Simulation summary

We ran DFT (PBEsol) on OsSbS (space group P21/c) (+4.5% uniaxial strain along [100]) and found that its electron effective mass m* is 0.69 m0.